Computed values

With r2SCAN + a Boltzmann-Landauer line model, we obtain for a polycrystalline hcp Ru interconnect line with a 1 nm nonconducting liner (trench twice as deep as wide, 295 K, diffuse walls, no grain boundaries) (remark: not checked against measurements; some of the line model's inputs missed their lab checks; the functionals differ widely on the bulk resistivity) a line resistance per unit length at 12 nm trench width of 431 Ω/μm. Calculations on a polycrystalline bcc W interconnect line with a 2 nm nonconducting liner (trench twice as deep as wide, 295 K, diffuse walls, grains as long as the conductor is wide) with PBEsol + a Boltzmann-Landauer line model (remark: not checked against measurements; some of the line model's inputs missed their lab checks) yield a line resistance per unit length at 10 nm trench width of 3410 Ω/μm, a line resistance per unit length at 15 nm trench width of 735 Ω/μm, a line resistance per unit length at 20 nm trench width of 282 Ω/μm and a line resistance per unit length at 50 nm trench width of 20.5 Ω/μm.